Computed values

With a collision-limit estimate on ωB97M-V//PBE0-D3(BJ), we obtain for the gas-phase reaction Mg(NiPr2)2 → Mg(NiPr2) + NiPr2 (remark: not checked against measurements) a log10 of an upper bound on the high-pressure rate constant in s⁻¹ at 200 °C of -14.5, a log10 of an upper bound on the high-pressure rate constant in s⁻¹ at 300 °C of -8.4 and a log10 of an upper bound on the high-pressure rate constant in s⁻¹ at 400 °C of -4.1.